formula; space group; case; theory; remark; result
RbCON4H; P-1; -; r2SCAN; -; "maximum phonon frequency 2965 cm-1; frequency of the uppermost LO branch as q → 0 2960 cm-1; mean phonon frequency 750 cm-1; Debye temperature ΘD based on the mean phonon frequency ⟨ω⟩ 1439 K; widest phononic band gap 1115 cm-1; energy of zero-point lattice vibrations 139.5 meV/atom"
Ca2Fe2O7; Imma; -; r²SCAN+U; -; "mean force-constant self-term for Ca 122 N/m; mean force-constant self-term for Fe 352 N/m; mean force-constant self-term for O 167 N/m"
rhombohedral CsGeBr3; -; -; r²SCAN+rVV10; -; "Cs RMS displacement per axis at 298 K 0.208 Å; Ge RMS displacement per axis at 298 K 0.135 Å; Br RMS displacement per axis at 298 K 0.200 Å"
Hg2GeSe4; I-4; conduction-band electrons; r²SCAN + SOC; The undoped crystal's own electrons and holes change the coefficient by 10 μV/K or more up to 10¹⁸ per cm³ at 900 K, and the second set's often at heavier doping and lower temperature too. Those values hang on the gap, and on giving electrons and holes the same relaxation time. r2SCAN usually makes a gap too narrow. HSE06 gives these bands a gap of 1.14 eV; "S at carrier concentration 1e+18 cm⁻³ and T = 900 K -333 uV/K; S at carrier concentration 1e+19 cm⁻³ and T = 900 K -178 uV/K; S at carrier concentration 1e+20 cm⁻³ and T = 900 K -75 uV/K"